formula, space group, method, result
ScLaLuAlO6, R3, LDA, "crystal density 7.037 g/cm3; mean distance to the closest neighbouring atom 1.989 Å; a-axis length 5.395 Å; c 13.53 Å; ⟨dNN⟩ (Lu site, 6-fold coordination) 2.255 Å"
InZn8Y2Na, "Pmm2, No. 25", PBE, "crystal density 5.952 g/cm3; mean distance to the closest neighbouring atom 2.732 Å; a-axis length 4.460 Å; lattice parameter b 6.833 Å; c 7.679 Å; ⟨dNN⟩ (Na site, 14-fold coordination) 3.162 Å"
ZnCdK2P2, "P-6m2, No. 187", PBEsol, "crystal density 3.438 g/cm3; mean distance to the closest neighbouring atom 2.778 Å; a-axis length 4.217 Å; c 9.975 Å; ⟨dNN⟩ (P site, 3-fold coordination) 2.434 Å"
Ga3ScC3, "P63/mmc, No. 194", PBE, crystal density 5.584 g/cm3; mean distance to the closest neighbouring atom 2.101 Å; a-axis length 3.391 Å; c 17.33 Å; mean first-shell distance at the Ga site 2.073 Å